{"formula": "Mo₅Se₆Cl₆", "sg": "#157", "xc": "r2SCAN+rVV10", "magnetic moment [μB/atom]": 0.00}